{"formula": "N1 O2 Si1 Y1", "sg": "Cmcm", "xc": "r²SCAN", "ΔE(VB1–VB2) [eV]": 0.22}